Crystal  Symmetry  Case  Method  Remark  DOS near E_F (about ±0.4 eV) [states/eV per atom]
SnGe4  C2/m  neutral H interstitial, 30-atom cell  r2SCAN+D3(BJ)-ATM  doubtful  0.128